DFT results

Compound; Space group; Method; Computed bandgap [eV]
Cs2LiAcBr6; #225; r2SCAN+rVV10; 5.02
TlTaO2I2; #123; DFT-HSE06; 2.39
K2CdSiS4; #21; HSEsol; 3.10
MoO2Cl2; #42; vdW-DF3-opt2; 2.07